DFT results

## CuC<sub>10</sub>N<sub>2</sub>H<sub>6</sub>Br<sub>6</sub> in P-1
r2SCAN+rVV10 results
effective hole mass 18° away from the [11−1] direction: 19 m0
effective hole mass 16° away from the [101] direction: 25 m0
hole effective mass at 22° from the normal to the ac plane: 40 m0

## mercury indium bromide HgIn<sub>5</sub>Br<sub>6</sub> in C2/m
r2SCAN+rVV10 results
effective hole mass 12° away from the [101] direction: 0.55 m0
m* of holes at 21° from the c-axis: 3.1 m0
hole effective mass along b: 3.6 m0

## rubidium promethium protactinium sulfide Rb<sub>2</sub>Pm<sub>2</sub>PaS<sub>6</sub> in C2/m
r2SCAN+rVV10 results
m*<sub>h</sub>,a: 18 m0
hole effective mass along b: 26 m0

## BaAgCmSe<sub>3</sub> in Cmcm
r2SCAN+rVV10 results
m*<sub>h</sub>,a: 0.59 m0
hole effective mass along the c axis: 1.0 m0
hole effective mass along b: 1.2 m0

## barium uranium neptunium sulfide Ba<sub>2</sub>UNpS<sub>6</sub> in P2<sub>1</sub>/c
r2SCAN+rVV10 results
hole effective mass at 8° from the c* axis: 2.6 m0
hole eff. mass (8° from a): 4.0 m0
hole effective mass along b: 8.4 m0

## Cs2Ac2PuO6 in C2/m
r²SCAN results
hole effective mass along b: 21 m0
effective hole mass 16° away from the [10−1] direction: 32 m0

## CrCsP<sub>2</sub>S<sub>2</sub>Se<sub>5</sub> in C2
r2SCAN+rVV10 results
effective hole mass 3° away from the [101] direction: 0.91 m0
effective hole mass 18° away from the [10−1] direction: 6.6 m0

## F<sub>6</sub>KNaTe in P312
r²SCAN results
m<sub>h</sub>* (ab plane): 14 m0
hole effective mass along the c axis: 44 m0

## K-Hg-Bi compound K<sub>4</sub>HgBi<sub>2</sub> in R-3m
r2SCAN+rVV10 results
m<sub>h</sub>* (ab plane): 2.2 m0
hole effective mass along the c axis: 4.2 m0

## SnC<sub>2</sub>O<sub>4</sub> (tin oxalate) in C2/c
r2SCAN+rVV10 results
m* of holes at 25° from the c-axis: 0.73 m0
hole effective mass at 25° from the a* axis: 9.0 m0
hole effective mass along b: 13 m0

## Ce<sub>2</sub>Cs<sub>2</sub>S<sub>3</sub>Te in P3m1
r2SCAN+rVV10 results
m<sub>h</sub>* (ab plane): 27 m0

## SrH2Br4 in I-42d
r2SCAN+rVV10 results
m<sub>h</sub>* (ab plane): 7.5 m0
hole effective mass along the c axis: 1.0 m0